When Tl2Au2Se3S [Amm2] (+2.4% axial strain in the [010] direction) is calculated with MACE-MPA-0 (machine-learned potential), the volume is 29.8 Å³ per atom.